Calculated properties

Compound  Method  Remark  Activation energy from the adsorbed reactant [eV]
CHCHCHCHC* dissociation into CHCHCHC* and CH* on Ir(111)  RPBE//rev-vdW-DF2  -  1.06
the reaction Mo(C2H5)Cl3* → MoCl3* + C2H5* on Mo(110)  rev-vdW-DF2  this method missed its lab check; a bond is so stretched that an adsorbate may be little more than its pieces; only an estimate, as no saddle converged; the top lies below the separated reactants or products  0.17